Calculated properties

- gaseous PtCp2, name: bis(cyclopentadienyl)platinum: ωB97X-D3(BJ) q_Hirshfeld(Pt) 0.28 e, Hirshfeld partial charge on each cyclopentadienyl group -0.14 e